First-principles data

* amorphous InGaZnO4 generated with a cooling rate of 270 K/ps, In atom (bonded to 6 O; 3.95 Å from the defect) at interstitial H (charge -1; as a hydroxyl; nearest metals Ga at 2.5 Å, Ga at 2.6 Å, Zn at 2.6 Å, In at 2.7 Å and Ga at 2.8 Å): r2SCAN meta-GGA (remark: such values missed their lab check, which had only other elements; a learned potential made the glass; it may ionize in a larger cell; metals trap two of the electrons, and in HSE06 such forms are almost never as stable as charge +1; includes a lasting rearrangement of the glass) ¹¹⁵In nuclear quadrupole coupling constant (C_Q) 184 MHz, EFG tensor asymmetry 0.20